Calculated properties

Compound; Symmetry; Theory; Static k value; observed
NaNdO2; I41/amd; r2SCAN; 19; -
SrCuO₂(O₂); P1̄; r²SCAN and HSE06; 9; -
Ag₃InAl₂Se₆; I4̄; r²SCAN and r²SCAN+rVV10; 9; -
4H-lead iodide; -; r²SCAN and r²SCAN+rVV10; 16; PbI2 (P-3m1): static permittivity 20.8 (at 0.5-1 MHz)
zinc sulfate (ZnSO₄); Cmcm; r2SCAN; 10; -
germanium dioxide (GeO₂); I4̄m2; r2SCAN; 5; GeO2 (phase not stated): static permittivity 7.44 (in the basal plane, 298 K, infrared)
BaMg₂O₃; Immm; r2SCAN; 15; -
CaMo2O7; P21; r2SCAN; 6; -
TaS₄; C2/c; r²SCAN and r²SCAN+rVV10; 8; -
BiCoO(AsO4); P-1; r²SCAN+U and HSE06; 13; -
La2GaSbO7; Imma; r2SCAN; 19; -
wurtzite lanthanum nitride; -; r2SCAN; 17; -
ordered ZnSe₀.₇₅S₀.₂₅; R3m; r2SCAN; 9; -
BaIn₂As₂; P2/m; r²SCAN and r²SCAN+rVV10; 19; -
LiPr2OsO6; P21/c; r²SCAN and HSE06; 19; -
V₂SiO₄; Pnma; r²SCAN+U and HSE06; 6; -